DFT results

| Crystal | Symmetry | Method | Calculated widest gap near the Fermi level [eV] | Calculated gap between filled and empty levels [eV] |
|---|---|---|---|---|
| Ge7Si | P3m1 | DFT-HSE06 | 0.765 | 0.765 |